α-cristobalite SiO₂(101) with a single-silanol density of 4.9 nm⁻², band of the antisymmetric Ge-O stretch of OH bonded to Ge (one mode per cell) at the reacting site before the step Ge-O-H* + Hf(NMe2)4 → Ge-O-Hf(NMe2)3* + HNMe2 (earlier: GeCl4 binds at O-H and loses Cl as HCl, then H2O replaces the grafted group's Cl with OH, releasing HCl (three times)), 1.6 nm² supercell / rev-vdW-DF2 / mean length of the stretching bonds 1.762 Å